Relaxed structures from a DFT study of SiH2I2 adsorbed on Co/Si-terminated CoSi(100) precovered with 1.9 (EtCp) per nm²

They can include metastable forms and reference structures, such as a clean host or a free molecule. Learned potentials proposed many of the starting structures, and made any amorphous part.

A slab (C21Co64H29I2Si65), relaxed in rev-vdW-DF2 with the first 64 atoms held:
181
Lattice="12.4992 0 0 0 12.4992 0 0 0 27.5" pbc="T T F"
Co 0 2.219 6
Co 6.25 2.219 6
Co 3.125 5.344 6
Co 9.374 5.344 6
Co 0 8.469 6
Co 6.25 8.469 6
Co 3.125 11.594 6
Co 9.374 11.594 6
Si 0.983 0 6.055
Si 7.232 0 6.055
Si 4.107 3.125 6.055
Si 10.357 3.125 6.055
Si 0.983 6.25 6.055
Si 7.232 6.25 6.055
Si 4.107 9.374 6.055
Si 10.357 9.374 6.055
Si 4.687 0.58 6.874
Si 10.937 0.58 6.874
Co 2.468 1.562 6.929
Co 8.718 1.562 6.929
Si 1.562 3.704 6.874
Si 7.812 3.704 6.874
Co 5.593 4.687 6.929
Co 11.842 4.687 6.929
Si 4.687 6.829 6.874
Si 10.937 6.829 6.874
Co 2.468 7.812 6.929
Co 8.718 7.812 6.929
Si 1.562 9.954 6.874
Si 7.812 9.954 6.874
Co 5.593 10.937 6.929
Co 11.842 10.937 6.929
Co 4.687 2.468 8.21
Co 10.937 2.468 8.21
Co 1.562 5.593 8.21
Co 7.812 5.593 8.21
Co 4.687 8.718 8.21
Co 10.937 8.718 8.21
Co 1.562 11.842 8.21
Co 7.812 11.842 8.21
Si 0.58 1.562 8.264
Si 6.829 1.562 8.264
Si 3.704 4.687 8.264
Si 9.954 4.687 8.264
Si 0.58 7.812 8.264
Si 6.829 7.812 8.264
Si 3.704 10.937 8.264
Si 9.954 10.937 8.264
Co 5.344 0 9.138
Co 11.594 0 9.138
Si 3.125 0.983 9.084
Si 9.374 0.983 9.084
Co 2.219 3.125 9.138
Co 8.469 3.125 9.138
Si 0 4.107 9.084
Si 6.25 4.107 9.084
Co 5.344 6.25 9.138
Co 11.594 6.25 9.138
Si 3.125 7.232 9.084
Si 9.374 7.232 9.084
Co 2.219 9.374 9.138
Co 8.469 9.374 9.138
Si 0 10.357 9.084
Si 6.25 10.357 9.084
Co 0.016 2.232 10.425
Co 6.276 2.233 10.423
Co 3.142 5.347 10.416
Co 9.39 5.346 10.426
Co 0.014 8.463 10.408
Co 6.269 8.472 10.421
Co 3.142 11.6 10.417
Co 9.386 11.588 10.419
Si 0.988 0.006 10.479
Si 4.115 3.131 10.476
Si 10.36 3.138 10.504
Si 0.986 6.229 10.492
Si 7.23 6.232 10.507
Si 4.116 9.383 10.477
Si 10.359 9.374 10.473
Si 7.227 12.488 10.498
Si 4.722 0.561 11.312
Si 10.946 0.562 11.295
Co 8.726 1.522 11.314
Co 2.473 1.554 11.315
Si 1.569 3.677 11.339
Si 7.831 3.677 11.319
Si 4.715 6.807 11.302
Si 10.953 6.81 11.315
Co 2.457 7.826 11.315
Co 8.724 7.776 11.324
Si 7.823 9.92 11.31
Si 1.571 9.955 11.298
Co 11.857 10.92 11.292
Co 5.601 4.664 11.377
Co 11.844 4.679 11.38
Co 5.595 10.916 11.368
Co 4.736 2.471 12.557
Co 10.991 2.455 12.591
Co 1.583 5.553 12.609
Co 7.837 5.557 12.623
Co 4.704 8.71 12.561
Co 10.995 8.746 12.567
Co 1.601 11.843 12.59
Co 7.822 11.796 12.597
Si 0.599 1.553 12.82
Si 3.716 4.618 12.808
Si 0.602 7.775 12.758
Si 3.714 10.893 12.811
Si 9.969 10.906 12.828
Si 6.841 1.526 12.883
Si 10.001 4.664 12.917
Si 6.825 7.773 12.866
Si 3.221 0.919 13.409
Si 9.461 0.898 13.433
Co 8.521 3.022 13.409
Si 3.183 7.128 13.379
Si 9.472 7.153 13.429
Co 8.517 9.25 13.432
Si 0.063 10.32 13.436
Co 11.588 12.429 13.422
Co 2.266 2.998 13.538
Co 5.293 6.198 13.515
Co 11.614 6.231 13.511
Co 5.307 12.434 13.528
Si 6.349 3.967 13.606
Co 2.238 9.253 13.583
Si 6.33 10.212 13.574
Si 0.026 4.021 13.691
H 2.962 9.757 14.83
H 8.48 9.268 15.295
C 1.732 3.59 15.432
H 8.725 3.556 15.43
C 4.96 5.314 15.386
C 6.005 10.386 15.542
C 5.085 11.566 15.45
C 2.249 2.27 15.605
C 0.237 3.529 15.624
C 5.906 4.165 15.559
H 3.895 5.211 15.573
C 5.685 6.506 15.64
Si 1.841 8.505 15.6
C 5.875 0.225 15.654
H 2.264 4.508 15.674
H 4.023 11.487 15.687
H 5.477 1.21 15.888
H 10.355 1.986 15.868
H 3.276 2.069 15.919
I 12.101 7.096 15.936
H 5.219 7.467 15.854
H 11.228 12.095 15.902
C 1.132 1.413 15.999
H 5.529 3.224 15.976
H 5.631 9.45 15.974
H 9.435 10.643 15.964
C 7.303 10.93 15.981
C 7.227 12.3 15.982
C 12.472 2.139 16.052
C 7.124 4.761 16.125
C 7.013 6.13 16.086
C 8.511 10.07 16.118
H 1.234 0.353 16.233
H 8.061 0.481 16.156
H 12.29 4.32 16.238
H 7.801 6.837 16.339
H 2.753 7.509 16.265
C 8.335 3.964 16.424
H 9.746 5.6 16.472
C 11.151 1.671 16.567
C 11.068 0.176 16.834
H 8.071 3.058 16.998
C 9.43 4.764 17.111
H 10.084 12.402 17.24
H 10.313 4.156 17.329
H 9.436 8.592 17.433
C 8.586 9.291 17.437
H 10.943 2.212 17.51
H 7.662 8.727 17.627
I 1.562 10.077 17.567
H 11.832 12.346 17.552
H 9.062 5.186 18.059
H 8.726 9.994 18.272

A slab (C21Co64H29I2Si65), relaxed in rev-vdW-DF2 with the first 64 atoms held:
181
Lattice="12.4992 0 0 0 12.4992 0 0 0 27.5" pbc="T T F"
Co 0 2.219 6
Co 6.25 2.219 6
Co 3.125 5.344 6
Co 9.374 5.344 6
Co 0 8.469 6
Co 6.25 8.469 6
Co 3.125 11.594 6
Co 9.374 11.594 6
Si 0.983 0 6.055
Si 7.232 0 6.055
Si 4.107 3.125 6.055
Si 10.357 3.125 6.055
Si 0.983 6.25 6.055
Si 7.232 6.25 6.055
Si 4.107 9.374 6.055
Si 10.357 9.374 6.055
Si 4.687 0.58 6.874
Si 10.937 0.58 6.874
Co 2.468 1.562 6.929
Co 8.718 1.562 6.929
Si 1.562 3.704 6.874
Si 7.812 3.704 6.874
Co 5.593 4.687 6.929
Co 11.842 4.687 6.929
Si 4.687 6.829 6.874
Si 10.937 6.829 6.874
Co 2.468 7.812 6.929
Co 8.718 7.812 6.929
Si 1.562 9.954 6.874
Si 7.812 9.954 6.874
Co 5.593 10.937 6.929
Co 11.842 10.937 6.929
Co 4.687 2.468 8.21
Co 10.937 2.468 8.21
Co 1.562 5.593 8.21
Co 7.812 5.593 8.21
Co 4.687 8.718 8.21
Co 10.937 8.718 8.21
Co 1.562 11.842 8.21
Co 7.812 11.842 8.21
Si 0.58 1.562 8.264
Si 6.829 1.562 8.264
Si 3.704 4.687 8.264
Si 9.954 4.687 8.264
Si 0.58 7.812 8.264
Si 6.829 7.812 8.264
Si 3.704 10.937 8.264
Si 9.954 10.937 8.264
Co 5.344 0 9.138
Co 11.594 0 9.138
Si 3.125 0.983 9.084
Si 9.374 0.983 9.084
Co 2.219 3.125 9.138
Co 8.469 3.125 9.138
Si 0 4.107 9.084
Si 6.25 4.107 9.084
Co 5.344 6.25 9.138
Co 11.594 6.25 9.138
Si 3.125 7.232 9.084
Si 9.374 7.232 9.084
Co 2.219 9.374 9.138
Co 8.469 9.374 9.138
Si 0 10.357 9.084
Si 6.25 10.357 9.084
Co 0.016 2.231 10.427
Co 6.278 2.223 10.412
Co 3.137 5.348 10.419
Co 9.393 5.35 10.422
Co 0.014 8.463 10.411
Co 6.266 8.464 10.411
Co 3.138 11.598 10.422
Co 9.389 11.601 10.423
Si 0.987 0.003 10.487
Si 4.111 3.127 10.479
Si 10.361 3.138 10.5
Si 0.985 6.231 10.498
Si 7.234 6.235 10.491
Si 4.109 9.379 10.489
Si 10.356 9.382 10.473
Si 7.235 12.488 10.496
Si 4.71 0.566 11.282
Si 10.948 0.564 11.299
Co 2.482 1.55 11.323
Co 8.726 1.552 11.34
Si 1.57 3.673 11.343
Si 7.831 3.679 11.342
Co 5.602 4.65 11.317
Si 4.701 6.815 11.281
Si 10.953 6.81 11.308
Co 2.464 7.823 11.333
Co 8.717 7.801 11.323
Si 1.568 9.947 11.312
Si 7.821 9.921 11.341
Co 5.598 10.9 11.32
Co 11.852 10.917 11.29
Co 11.844 4.671 11.373
Co 4.762 2.483 12.567
Co 10.992 2.463 12.597
Co 1.577 5.547 12.61
Co 7.829 5.567 12.592
Co 4.723 8.722 12.587
Co 10.985 8.745 12.563
Co 1.595 11.831 12.597
Co 7.823 11.803 12.595
Si 6.869 1.543 12.836
Si 0.604 1.552 12.826
Si 3.726 4.63 12.828
Si 0.597 7.768 12.767
Si 6.843 7.795 12.825
Si 9.985 4.652 12.895
Si 3.718 10.89 12.866
Si 9.963 10.896 12.872
Si 3.242 0.9 13.421
Co 5.315 6.212 13.378
Si 3.208 7.113 13.409
Si 9.467 7.132 13.415
Si 0.043 10.326 13.448
Co 11.594 12.435 13.409
Co 5.324 12.467 13.376
Si 9.475 0.882 13.451
Co 2.288 2.987 13.528
Co 8.533 3.007 13.539
Co 11.606 6.209 13.49
Co 8.534 9.219 13.543
Si 6.29 4.051 13.58
Co 2.217 9.24 13.613
Si 6.272 10.298 13.579
Si 0.038 4.018 13.704
H 2.896 9.732 14.901
H 5.744 0.294 15.351
C 1.814 3.653 15.414
C 7.641 9.017 15.42
C 7.729 2.895 15.458
H 5.32 6.386 15.498
C 6.426 9.892 15.545
C 2.359 2.351 15.618
C 0.322 3.565 15.645
C 6.448 3.667 15.576
H 2.351 4.589 15.581
H 7.598 7.949 15.624
Si 1.752 8.476 15.613
H 7.786 1.839 15.719
C 8.776 3.83 15.669
C 8.774 9.836 15.669
H 9.823 3.583 15.815
H 10.54 1.681 15.887
H 3.404 2.175 15.88
H 5.54 3.163 15.923
I 11.962 7.055 15.914
H 5.488 9.46 15.914
H 9.78 9.465 15.871
C 1.276 1.486 16.081
C 0.101 2.185 16.131
C 6.823 4.979 16.107
C 8.196 5.088 16.072
C 8.296 11.143 16.075
C 6.921 11.163 16.087
H 12.376 4.357 16.261
H 8.771 5.98 16.33
H 2.633 7.449 16.263
H 8.94 11.984 16.328
C 6.027 12.325 16.349
H 1.408 0.438 16.355
C 5.823 6.03 16.448
H 4.098 11.312 16.492
H 11.577 12.044 16.64
C 11.299 1.707 16.693
H 6.584 0.615 16.878
H 6.33 6.916 16.859
H 4.151 4.724 16.987
C 4.735 11.982 17.087
H 4.148 0.388 17.302
C 11.361 0.343 17.368
H 10.939 2.466 17.413
C 4.735 5.553 17.413
I 1.365 9.961 17.62
H 4.037 6.368 17.652
H 10.409 0.103 17.862
H 4.948 11.482 18.044
H 12.15 0.314 18.134
H 5.186 5.2 18.353

A slab (C21Co64H29I2Si65), relaxed in rev-vdW-DF2 with the first 64 atoms held:
181
Lattice="12.4992 0 0 0 12.4992 0 0 0 27.5" pbc="T T F"
Co 0 2.219 6
Co 6.25 2.219 6
Co 3.125 5.344 6
Co 9.374 5.344 6
Co 0 8.469 6
Co 6.25 8.469 6
Co 3.125 11.594 6
Co 9.374 11.594 6
Si 0.983 0 6.055
Si 7.232 0 6.055
Si 4.107 3.125 6.055
Si 10.357 3.125 6.055
Si 0.983 6.25 6.055
Si 7.232 6.25 6.055
Si 4.107 9.374 6.055
Si 10.357 9.374 6.055
Si 4.687 0.58 6.874
Si 10.937 0.58 6.874
Co 2.468 1.562 6.929
Co 8.718 1.562 6.929
Si 1.562 3.704 6.874
Si 7.812 3.704 6.874
Co 5.593 4.687 6.929
Co 11.842 4.687 6.929
Si 4.687 6.829 6.874
Si 10.937 6.829 6.874
Co 2.468 7.812 6.929
Co 8.718 7.812 6.929
Si 1.562 9.954 6.874
Si 7.812 9.954 6.874
Co 5.593 10.937 6.929
Co 11.842 10.937 6.929
Co 4.687 2.468 8.21
Co 10.937 2.468 8.21
Co 1.562 5.593 8.21
Co 7.812 5.593 8.21
Co 4.687 8.718 8.21
Co 10.937 8.718 8.21
Co 1.562 11.842 8.21
Co 7.812 11.842 8.21
Si 0.58 1.562 8.264
Si 6.829 1.562 8.264
Si 3.704 4.687 8.264
Si 9.954 4.687 8.264
Si 0.58 7.812 8.264
Si 6.829 7.812 8.264
Si 3.704 10.937 8.264
Si 9.954 10.937 8.264
Co 5.344 0 9.138
Co 11.594 0 9.138
Si 3.125 0.983 9.084
Si 9.374 0.983 9.084
Co 2.219 3.125 9.138
Co 8.469 3.125 9.138
Si 0 4.107 9.084
Si 6.25 4.107 9.084
Co 5.344 6.25 9.138
Co 11.594 6.25 9.138
Si 3.125 7.232 9.084
Si 9.374 7.232 9.084
Co 2.219 9.374 9.138
Co 8.469 9.374 9.138
Si 0 10.357 9.084
Si 6.25 10.357 9.084
Co 0.014 2.219 10.425
Co 6.258 2.221 10.425
Co 3.149 5.347 10.418
Co 9.389 5.342 10.414
Co 0.013 8.477 10.417
Co 6.266 8.467 10.429
Co 3.147 11.591 10.422
Co 9.396 11.597 10.42
Si 0.986 0.007 10.489
Si 7.232 0.005 10.49
Si 4.105 3.113 10.499
Si 10.356 3.118 10.496
Si 0.994 6.248 10.476
Si 7.237 6.247 10.482
Si 4.116 9.38 10.482
Si 10.365 9.385 10.479
Si 4.699 0.546 11.349
Si 10.946 0.556 11.343
Co 2.469 1.524 11.339
Co 8.713 1.53 11.327
Si 1.573 3.691 11.29
Si 7.821 3.703 11.281
Co 5.588 4.693 11.331
Co 11.845 4.684 11.326
Si 4.713 6.809 11.313
Si 10.958 6.816 11.306
Co 2.466 7.824 11.333
Co 8.743 7.783 11.3
Si 1.577 9.942 11.303
Si 7.836 9.938 11.292
Co 5.603 10.929 11.337
Co 11.852 10.942 11.338
Co 4.684 2.43 12.603
Co 10.94 2.444 12.588
Co 1.631 5.614 12.582
Co 7.859 5.627 12.595
Co 4.716 8.697 12.591
Co 10.987 8.743 12.589
Co 1.61 11.807 12.587
Co 7.868 11.833 12.589
Si 0.587 7.775 12.767
Si 6.838 7.772 12.791
Si 3.712 10.894 12.844
Si 0.584 1.521 12.86
Si 6.83 1.494 12.877
Si 3.75 4.643 12.858
Si 9.994 4.661 12.876
Si 9.977 10.922 12.855
Co 2.177 3.108 13.388
Co 8.423 3.112 13.366
Si 0.075 4.035 13.433
Si 6.322 3.997 13.4
Si 3.211 7.127 13.419
Si 9.495 7.166 13.412
Co 8.475 9.277 13.41
Si 6.362 10.253 13.429
Co 11.626 6.167 13.502
Si 0.073 10.287 13.462
Si 3.132 0.933 13.588
Si 9.386 0.949 13.572
Co 5.367 6.137 13.649
Co 2.231 9.221 13.646
Co 5.387 12.316 13.564
Co 11.644 12.371 13.556
H 2.834 9.787 14.945
H 8.428 9.209 15.326
H 2.444 3.278 15.412
H 8.569 3.315 15.414
C 4.463 12.145 15.431
C 10.727 12.254 15.445
C 3.319 0.617 15.55
C 9.56 0.698 15.546
C 11.902 0.533 15.624
C 5.657 0.379 15.66
C 6.134 5.63 15.66
C 5.09 6.615 15.735
Si 1.705 8.534 15.663
H 4.325 11.087 15.663
H 10.639 11.199 15.707
H 0.378 0.111 15.849
H 5.979 4.584 15.923
H 8.365 5.852 15.937
C 7.382 6.32 15.899
H 6.621 12.427 15.888
H 2.386 0.256 15.997
H 8.625 0.338 15.989
C 5.287 1.73 16.048
C 3.925 1.868 16.046
C 11.502 1.883 15.972
C 10.136 1.977 15.997
H 4.067 6.38 16.025
I 12.253 6.627 15.954
C 5.724 7.877 16.022
C 7.117 7.684 16.122
H 12.188 2.709 16.166
H 9.952 4.093 16.228
H 5.191 8.817 16.158
H 6.003 2.515 16.29
C 3.123 3.098 16.302
C 9.316 3.193 16.256
C 8.158 8.735 16.331
H 3.774 3.984 16.357
H 2.657 7.821 16.568
H 9.101 8.273 16.666
H 6.85 10.391 16.883
C 7.749 9.877 17.256
H 8.556 10.62 17.345
I 0.759 10.139 17.379
H 1.588 2.126 17.522
C 2.236 3.013 17.55
H 7.907 2.227 17.626
C 8.537 3.128 17.576
H 1.599 3.906 17.637
H 7.892 4.011 17.702
H 7.521 9.494 18.261
H 9.237 3.093 18.424
H 2.86 2.944 18.454

A slab (C21Co64H29I2Si65), relaxed in rev-vdW-DF2 with the first 64 atoms held:
181
Lattice="12.4992 0 0 0 12.4992 0 0 0 27.5" pbc="T T F"
Co 0 2.219 6
Co 6.25 2.219 6
Co 3.125 5.344 6
Co 9.374 5.344 6
Co 0 8.469 6
Co 6.25 8.469 6
Co 3.125 11.594 6
Co 9.374 11.594 6
Si 0.983 0 6.055
Si 7.232 0 6.055
Si 4.107 3.125 6.055
Si 10.357 3.125 6.055
Si 0.983 6.25 6.055
Si 7.232 6.25 6.055
Si 4.107 9.374 6.055
Si 10.357 9.374 6.055
Si 4.687 0.58 6.874
Si 10.937 0.58 6.874
Co 2.468 1.562 6.929
Co 8.718 1.562 6.929
Si 1.562 3.704 6.874
Si 7.812 3.704 6.874
Co 5.593 4.687 6.929
Co 11.842 4.687 6.929
Si 4.687 6.829 6.874
Si 10.937 6.829 6.874
Co 2.468 7.812 6.929
Co 8.718 7.812 6.929
Si 1.562 9.954 6.874
Si 7.812 9.954 6.874
Co 5.593 10.937 6.929
Co 11.842 10.937 6.929
Co 4.687 2.468 8.21
Co 10.937 2.468 8.21
Co 1.562 5.593 8.21
Co 7.812 5.593 8.21
Co 4.687 8.718 8.21
Co 10.937 8.718 8.21
Co 1.562 11.842 8.21
Co 7.812 11.842 8.21
Si 0.58 1.562 8.264
Si 6.829 1.562 8.264
Si 3.704 4.687 8.264
Si 9.954 4.687 8.264
Si 0.58 7.812 8.264
Si 6.829 7.812 8.264
Si 3.704 10.937 8.264
Si 9.954 10.937 8.264
Co 5.344 0 9.138
Co 11.594 0 9.138
Si 3.125 0.983 9.084
Si 9.374 0.983 9.084
Co 2.219 3.125 9.138
Co 8.469 3.125 9.138
Si 0 4.107 9.084
Si 6.25 4.107 9.084
Co 5.344 6.25 9.138
Co 11.594 6.25 9.138
Si 3.125 7.232 9.084
Si 9.374 7.232 9.084
Co 2.219 9.374 9.138
Co 8.469 9.374 9.138
Si 0 10.357 9.084
Si 6.25 10.357 9.084
Co 0.013 2.229 10.425
Co 6.265 2.229 10.424
Co 3.147 5.347 10.426
Co 9.394 5.344 10.411
Co 0.009 8.473 10.417
Co 6.278 8.474 10.414
Co 3.139 11.593 10.412
Co 9.393 11.588 10.413
Si 0.98 0.009 10.475
Si 7.237 0.005 10.492
Si 4.116 3.135 10.496
Si 10.354 3.116 10.502
Si 7.233 6.238 10.501
Si 0.983 6.253 10.491
Si 4.122 9.38 10.464
Si 10.356 9.357 10.494
Si 10.951 0.542 11.345
Si 4.694 0.569 11.311
Co 2.472 1.543 11.294
Co 8.729 1.518 11.322
Si 1.574 3.69 11.301
Si 7.822 3.688 11.294
Co 11.846 4.674 11.345
Si 4.714 6.816 11.306
Si 10.946 6.797 11.344
Co 2.465 7.809 11.308
Co 8.726 7.769 11.328
Si 1.577 9.937 11.3
Si 7.832 9.944 11.289
Co 11.85 10.917 11.326
Co 5.597 10.959 11.338
Co 5.607 4.668 11.394
Co 4.712 2.424 12.584
Co 10.958 2.428 12.596
Co 1.625 5.599 12.596
Co 7.849 5.584 12.601
Co 4.74 8.749 12.553
Co 10.952 8.686 12.594
Co 1.611 11.858 12.568
Co 7.862 11.859 12.598
Si 3.743 4.651 12.843
Si 6.85 7.784 12.823
Si 3.715 10.907 12.769
Si 9.976 10.922 12.82
Si 0.59 1.516 12.877
Si 6.837 1.527 12.87
Si 9.982 4.679 12.859
Si 0.602 7.773 12.87
Co 8.484 3.071 13.346
Co 2.214 3.062 13.414
Si 3.214 7.199 13.402
Co 8.451 9.34 13.386
Si 0.11 10.233 13.42
Si 6.356 10.269 13.429
Si 3.156 0.947 13.452
Si 0.102 4.009 13.457
Co 11.664 6.13 13.54
Co 5.314 6.245 13.526
Co 2.256 9.286 13.481
Co 11.68 12.32 13.538
Si 9.425 0.933 13.607
Si 6.35 3.976 13.602
Si 9.414 7.164 13.603
Co 5.329 12.367 13.648
H 5.93 0.425 14.962
C 6.119 5.689 15.403
C 10.776 12.075 15.392
C 5.984 4.197 15.522
H 2.058 5.84 15.518
C 10.881 6.02 15.47
H 7.071 6.202 15.463
H 8.601 9.606 15.515
C 9.612 0.512 15.57
C 9.618 6.812 15.607
H 10.671 11.005 15.552
C 11.959 0.314 15.667
H 8.871 3.334 15.725
H 10.919 4.962 15.719
C 4.872 6.277 15.694
C 11.945 6.933 15.676
Si 4.854 11.621 15.654
H 0.483 6.661 15.832
I 2.827 9.78 15.924
H 0.441 12.376 15.857
H 8.664 0.112 15.953
C 4.6 4.004 15.98
H 8.743 6.31 16.027
H 4.726 7.326 15.959
C 11.561 1.622 16.149
H 6.757 3.658 16.081
C 3.957 5.204 16.09
C 10.019 8.12 16.131
C 11.392 8.205 16.083
C 10.193 1.722 16.174
H 4.164 3.025 16.163
H 1.771 3.441 16.18
H 11.987 9.083 16.34
C 2.538 5.456 16.445
H 12.254 2.401 16.464
C 9.034 9.185 16.473
H 5.843 10.841 16.465
C 9.37 2.881 16.621
H 7.23 7.991 16.819
C 1.769 4.241 16.943
H 10.027 3.664 17.032
H 9.549 10.031 16.954
H 0.722 4.501 17.161
H 2.48 6.285 17.175
H 7.567 1.797 17.255
C 7.871 8.711 17.348
I 3.922 0.584 17.506
H 7.238 9.559 17.645
C 8.313 2.495 17.665
H 2.218 3.827 17.858
H 7.775 3.381 18.035
H 8.248 8.227 18.262
H 8.792 2.006 18.526

A slab (C21Co64H29I2Si65), relaxed in rev-vdW-DF2 with the first 64 atoms held:
181
Lattice="12.4992 0 0 0 12.4992 0 0 0 27.5" pbc="T T F"
Co 0 2.219 6
Co 6.25 2.219 6
Co 3.125 5.344 6
Co 9.374 5.344 6
Co 0 8.469 6
Co 6.25 8.469 6
Co 3.125 11.594 6
Co 9.374 11.594 6
Si 0.983 0 6.055
Si 7.232 0 6.055
Si 4.107 3.125 6.055
Si 10.357 3.125 6.055
Si 0.983 6.25 6.055
Si 7.232 6.25 6.055
Si 4.107 9.374 6.055
Si 10.357 9.374 6.055
Si 4.687 0.58 6.874
Si 10.937 0.58 6.874
Co 2.468 1.562 6.929
Co 8.718 1.562 6.929
Si 1.562 3.704 6.874
Si 7.812 3.704 6.874
Co 5.593 4.687 6.929
Co 11.842 4.687 6.929
Si 4.687 6.829 6.874
Si 10.937 6.829 6.874
Co 2.468 7.812 6.929
Co 8.718 7.812 6.929
Si 1.562 9.954 6.874
Si 7.812 9.954 6.874
Co 5.593 10.937 6.929
Co 11.842 10.937 6.929
Co 4.687 2.468 8.21
Co 10.937 2.468 8.21
Co 1.562 5.593 8.21
Co 7.812 5.593 8.21
Co 4.687 8.718 8.21
Co 10.937 8.718 8.21
Co 1.562 11.842 8.21
Co 7.812 11.842 8.21
Si 0.58 1.562 8.264
Si 6.829 1.562 8.264
Si 3.704 4.687 8.264
Si 9.954 4.687 8.264
Si 0.58 7.812 8.264
Si 6.829 7.812 8.264
Si 3.704 10.937 8.264
Si 9.954 10.937 8.264
Co 5.344 0 9.138
Co 11.594 0 9.138
Si 3.125 0.983 9.084
Si 9.374 0.983 9.084
Co 2.219 3.125 9.138
Co 8.469 3.125 9.138
Si 0 4.107 9.084
Si 6.25 4.107 9.084
Co 5.344 6.25 9.138
Co 11.594 6.25 9.138
Si 3.125 7.232 9.084
Si 9.374 7.232 9.084
Co 2.219 9.374 9.138
Co 8.469 9.374 9.138
Si 0 10.357 9.084
Si 6.25 10.357 9.084
Co 0.019 2.235 10.426
Co 6.26 2.231 10.423
Co 3.153 5.346 10.422
Co 9.396 5.348 10.42
Co 0.01 8.461 10.418
Co 6.262 8.463 10.419
Co 3.14 11.606 10.423
Co 9.388 11.591 10.418
Si 0.984 0.01 10.484
Si 7.235 0.003 10.483
Si 4.109 3.125 10.508
Si 10.365 3.13 10.495
Si 0.991 6.254 10.483
Si 7.232 6.251 10.492
Si 4.104 9.359 10.484
Si 10.354 9.357 10.49
Si 4.707 0.562 11.303
Si 10.945 0.573 11.296
Co 8.739 1.532 11.3
Si 1.603 3.691 11.33
Si 7.828 3.686 11.297
Co 11.86 4.69 11.337
Si 4.699 6.796 11.349
Si 10.953 6.804 11.345
Co 2.467 7.786 11.323
Co 8.719 7.778 11.328
Si 1.558 9.945 11.287
Si 7.819 9.945 11.286
Co 5.601 10.904 11.299
Co 11.845 10.908 11.292
Co 2.478 1.548 11.37
Co 5.604 4.674 11.361
Co 4.71 2.434 12.618
Co 10.997 2.492 12.616
Co 1.632 5.616 12.581
Co 7.875 5.59 12.589
Co 4.697 8.696 12.578
Co 10.945 8.694 12.591
Co 1.589 11.86 12.575
Co 7.87 11.873 12.589
Si 0.614 1.541 12.815
Si 9.99 4.684 12.837
Si 3.723 10.92 12.819
Si 9.988 10.914 12.831
Si 6.858 1.537 12.851
Si 3.727 4.653 12.866
Si 0.586 7.782 12.867
Si 6.837 7.772 12.856
Co 8.482 3.057 13.394
Si 0.125 4.059 13.438
Co 2.183 9.364 13.375
Co 8.444 9.357 13.375
Si 0.068 10.302 13.433
Si 6.339 10.273 13.42
Co 5.401 12.387 13.399
Co 11.589 12.442 13.393
Si 9.482 0.938 13.456
Si 6.373 4.013 13.472
Si 3.232 0.836 13.562
Co 2.214 3.059 13.567
Co 5.408 6.111 13.551
Co 11.659 6.114 13.565
Si 3.151 7.215 13.574
Si 9.397 7.195 13.581
H 5.453 0.033 15.286
H 8.722 9.548 15.315
C 1.862 2.034 15.408
C 10.728 5.917 15.435
C 4.498 6.027 15.443
H 2.425 9.611 15.391
C 2.778 0.852 15.505
H 0.779 1.94 15.507
C 9.566 6.864 15.545
C 5.691 6.762 15.646
C 3.355 6.988 15.552
H 10.622 4.855 15.656
H 4.377 4.972 15.65
C 11.903 6.677 15.672
C 2.608 3.175 15.796
H 2.373 12.369 15.778
H 0.376 6.244 15.906
H 6.658 6.312 15.865
H 2.173 4.142 16.047
H 8.628 6.493 15.974
H 2.416 6.649 16.006
C 5.323 8.122 16.002
C 3.959 8.252 16.006
H 10.746 10.9 15.959
C 4.007 1.355 16.132
H 6.773 2.02 16.121
C 11.504 8.022 16.057
C 10.135 8.123 16.053
C 3.913 2.722 16.243
H 6.032 8.927 16.205
C 3.157 9.485 16.244
H 3.805 10.375 16.209
C 5.217 0.511 16.305
H 12.198 8.831 16.285
C 9.286 9.324 16.28
H 4.716 3.364 16.603
C 10.01 10.585 16.718
C 6.473 1.209 16.803
H 7.313 0.503 16.867
H 9.304 11.418 16.859
H 4.989 12.121 16.921
H 8.468 9.074 16.983
H 0.183 12.277 16.968
I 10.655 2.262 17.375
C 2.345 9.458 17.545
H 1.701 8.568 17.597
H 1.702 10.347 17.629
H 10.54 10.421 17.668
H 6.314 1.64 17.804
Si 0.012 0.791 18.044
H 1.23 1.615 18.247
H 3.017 9.438 18.416
I 12.033 12.1 20.138
